compound; system; theory; remark; segregation energy from a substitutional site in bulk Ru (negative if bound) (most stable site) [eV]
Sb segregated at the Σ7 (21-30)[0001] symmetric tilt grain boundary in hcp Ru; Γ = 1/0.61 atoms/nm²; DFT (r2SCAN); this method missed its lab check; -1.40